orthorhombic In2 Mg1 Y3 (Cmmm) by DFT (r2SCAN) => average QTAIM atomic volume of Y 19.8 Å3, average QTAIM atomic volume of Mg 21.2 Å3, average QTAIM atomic volume of In 39.8 Å3
tetragonal Cl2 F1 Fe1 K1 (P4/mmm) by r2SCAN+U => average QTAIM atomic volume of K 20.2 Å3, average QTAIM atomic volume of Fe 10.6 Å3, average QTAIM atomic volume of Cl 28.6 Å3, average QTAIM atomic volume of F 15.2 Å3
monoclinic Ca2 Ge2 Mn1 (C2/m) by DFT (r2SCAN) => average QTAIM atomic volume of Ca 14.9 Å3, average QTAIM atomic volume of Mn 17.8 Å3, average QTAIM atomic volume of Ge 32.4 Å3
Sr5Au2N2 (C2/m) by r2SCAN+rVV10 => average QTAIM atomic volume of Sr 25.5 Å3, average QTAIM atomic volume of Au 41.3 Å3, average QTAIM atomic volume of N 25.6 Å3
Fe2CrSi (Fm-3m) by DFT (r2SCAN) => average QTAIM atomic volume of Fe 11.2 Å3, average QTAIM atomic volume of Cr 8.9 Å3, average QTAIM atomic volume of Si 11.5 Å3
orthorhombic Mo1 Ru1 (Cmmm) by DFT (r2SCAN) => average QTAIM atomic volume of Mo 13.2 Å3, average QTAIM atomic volume of Ru 16.0 Å3
YSc2 (C2/m) by DFT (r2SCAN) => average QTAIM atomic volume of Y 30.3 Å3, average QTAIM atomic volume of Sc 25.8 Å3
triclinic C2H5CdN3O5S (P-1) by r2SCAN+rVV10 => average QTAIM atomic volume of Cd 14.7 Å3, average QTAIM atomic volume of C 8.8 Å3, average QTAIM atomic volume of O 16.7 Å3, average QTAIM atomic volume of N 13.2 Å3, average QTAIM atomic volume of H 3.3 Å3, average QTAIM atomic volume of S 3.5 Å3
monoclinic Fr1 In1 O8 S2 (C2/m) by DFT (r2SCAN) => average QTAIM atomic volume of Fr 41.2 Å3, average QTAIM atomic volume of In 11.3 Å3, average QTAIM atomic volume of S 3.5 Å3, average QTAIM atomic volume of O 16.2 Å3
trigonal Co1 H6 Li1 Rb2 (P-3m1) by DFT (r2SCAN) => average QTAIM atomic volume of Rb 28.8 Å3, average QTAIM atomic volume of Li 3.4 Å3, average QTAIM atomic volume of Co 11.5 Å3, average QTAIM atomic volume of H 11.1 Å3
CaAg2Sn3 (Immm) by DFT (r2SCAN) => average QTAIM atomic volume of Ca 14.8 Å3, average QTAIM atomic volume of Ag 23.7 Å3, average QTAIM atomic volume of Sn 28.1 Å3
rhombohedral V1 Zn8 Zr3 (R3m) by DFT (r2SCAN) => average QTAIM atomic volume of Zr 16.3 Å3, average QTAIM atomic volume of V 14.9 Å3, average QTAIM atomic volume of Zn 15.9 Å3
orthorhombic Bi1 Cd2 F8 K1 (Pmmm) by DFT (r2SCAN) => average QTAIM atomic volume of K 16.6 Å3, average QTAIM atomic volume of Bi 16.5 Å3, average QTAIM atomic volume of Cd 14.6 Å3, average QTAIM atomic volume of F 14.0 Å3
hexagonal Li2 Nb1 O4 Ta1 (P-6m2) by DFT (r2SCAN) => average QTAIM atomic volume of Li 2.9 Å3, average QTAIM atomic volume of Ta 11.3 Å3, average QTAIM atomic volume of Nb 11.2 Å3, average QTAIM atomic volume of O 11.9 Å3
Sc3Zr3PdTe2 (P-62m) by DFT (r2SCAN) => average QTAIM atomic volume of Sc 12.3 Å3, average QTAIM atomic volume of Zr 21.3 Å3, average QTAIM atomic volume of Pd 29.1 Å3, average QTAIM atomic volume of Te 32.3 Å3
Zr2IrSi (P21/m) by DFT (r2SCAN) => average QTAIM atomic volume of Zr 14.3 Å3, average QTAIM atomic volume of Ir 26.0 Å3, average QTAIM atomic volume of Si 20.4 Å3
TlCuTiTe3 (P21/m) by r2SCAN+rVV10 => average QTAIM atomic volume of Tl 30.2 Å3, average QTAIM atomic volume of Cu 14.7 Å3, average QTAIM atomic volume of Ti 11.0 Å3, average QTAIM atomic volume of Te 35.4 Å3
monoclinic C13H9CoNO5 (C2/c) by r2SCAN+rVV10 => average QTAIM atomic volume of N 9.3 Å3, average QTAIM atomic volume of H 6.4 Å3, average QTAIM atomic volume of Co 8.8 Å3, average QTAIM atomic volume of C 10.3 Å3, average QTAIM atomic volume of O 14.2 Å3
monoclinic C8H8OS (P21/c) by r2SCAN+rVV10 => average QTAIM atomic volume of C 10.3 Å3, average QTAIM atomic volume of H 5.9 Å3, average QTAIM atomic volume of O 16.5 Å3, average QTAIM atomic volume of S 26.5 Å3
Sr3Ag4Al2 (C2/m) by DFT (r2SCAN) => average QTAIM atomic volume of Sr 20.7 Å3, average QTAIM atomic volume of Ag 33.0 Å3, average QTAIM atomic volume of Al 20.1 Å3
Ta4Nb5Au (P4/mmm) by DFT (r2SCAN) => average QTAIM atomic volume of Ta 18.6 Å3, average QTAIM atomic volume of Nb 16.7 Å3, average QTAIM atomic volume of Au 21.9 Å3
C23H16 (P-1) by r2SCAN+rVV10 => average QTAIM atomic volume of C 10.7 Å3, average QTAIM atomic volume of H 6.9 Å3
monoclinic Cu1 Pd6 Zn3 (P21/m) by DFT (r2SCAN) => average QTAIM atomic volume of Pd 16.0 Å3, average QTAIM atomic volume of Cu 11.4 Å3, average QTAIM atomic volume of Zn 11.0 Å3
tetragonal Ba4 O6 Rh1 (I4/mmm) by DFT (r2SCAN) => average QTAIM atomic volume of Ba 23.9 Å3, average QTAIM atomic volume of Rh 10.6 Å3, average QTAIM atomic volume of O 14.4 Å3